Computed values

AgMg₂GaS₄ [No. 121]
functional: r²SCAN+U, scaled to measurement
Mn²⁺ emission energy (r2SCAN+U): 2.07 eV